Formula  Symmetry  Functional  Electrons per atom (filled shells, Ni 3d)  Band centre from the Fermi level (filled shells, Ni 3d) [eV]  Electrons per atom (filled shells, Ir 5d)  Band centre from the Fermi level (filled shells, Ir 5d) [eV]
NiIr5  Amm2, orthorhombic  r²SCAN  8.7  -2.24  7.9  -4.07